Calculations on NaLiBr2 (space group Pmc21) with DFT-r2SCAN yield a formation energy of -1.72 eV per atom. With DFT-r2SCAN, we obtain for Co<sub>2</sub>AlGe<sub>2</sub> (space group P-3m1) a formation energy of -0.17 eV per atom. With r²SCAN+rVV10, we obtain for ThOsZn (space group Imma) a formation energy of -0.24 eV per atom. With DFT-r2SCAN, we obtain for Na<sub>4</sub>UOS<sub>4</sub> (space group I4/m) a formation energy of -1.65 eV per atom. With DFT-r2SCAN, we obtain for Cs<sub>2</sub>HfF<sub>6</sub> (cesium hexafluorohafnate) (space group Amm2) a formation energy of -3.64 eV per atom. With DFT-r2SCAN, we obtain for YPaPt<sub>4</sub> (space group P4/mmm) a formation energy of -1.19 eV per atom. With r²SCAN+rVV10, we obtain for LiInGeS4 (space group Imma) a formation energy of -0.72 eV per atom. With DFT-r2SCAN, we obtain for Pa<sub>14</sub>Ni<sub>8</sub>Cu<sub>42</sub>Al (space group P-6) a formation energy of -0.13 eV per atom. Calculations on Mg4Ag3Bi (space group P4/mmm) with DFT-r2SCAN yield a formation energy of -0.16 eV per atom. Calculations on dolomite-type SrSn(BO<sub>3</sub>)<sub>2</sub> with DFT-r2SCAN yield a formation energy of -2.62 eV per atom. With DFT-r2SCAN, we obtain for TmB2C2 (space group No. 140) a formation energy of -0.52 eV per atom. With DFT-r2SCAN, we obtain for CsAsO<sub>2</sub> (cesium metaarsenite) (space group Pbcm) a formation energy of -1.62 eV per atom. Calculations on BaAg<sub>2</sub>Se<sub>2</sub> (space group P6<sub>3</sub>/mmc) with r²SCAN+rVV10 yield a formation energy of -1.00 eV per atom. Calculations on CsHfF<sub>5</sub> (space group C2/m) with DFT-r2SCAN yield a formation energy of -3.82 eV per atom. With r²SCAN+rVV10, we obtain for NaMg5As (space group P4/nmm) a formation energy of -0.25 eV per atom. Calculations on YBe<sub>2</sub> (space group Fd-3m) with DFT-r2SCAN yield a formation energy of 0.08 eV per atom. With DFT-r2SCAN, we obtain for Na2BaNb2O7 (space group I4/mmm) a formation energy of -2.82 eV per atom. Calculations on ordered BiBr<sub>1.5</sub>Cl<sub>1.5</sub> (space group R32) with r²SCAN+rVV10 yield a formation energy of -0.99 eV per atom. With DFT-r2SCAN, we obtain for anti-Ruddlesden–Popper Ba<sub>4</sub>As<sub>2</sub>O a formation energy of -1.77 eV per atom. Calculations on Ra4BiS5 (space group I4/m) with DFT-r2SCAN yield a formation energy of -1.78 eV per atom. Calculations on Li<sub>2</sub>MgIn<sub>2</sub> (space group P4/mbm) with DFT-r2SCAN yield a formation energy of -0.23 eV per atom. With r²SCAN+rVV10, we obtain for Na2Sr3O4 (space group R-3m) a formation energy of -2.48 eV per atom. With r²SCAN+rVV10, we obtain for RbTl<sub>2</sub>BSe<sub>3</sub> (space group P2<sub>1</sub>/m) a formation energy of -0.63 eV per atom. Calculations on BiNbO<sub>4</sub> (bismuth niobate) (space group Cmcm) with DFT-r2SCAN yield a formation energy of -2.26 eV per atom.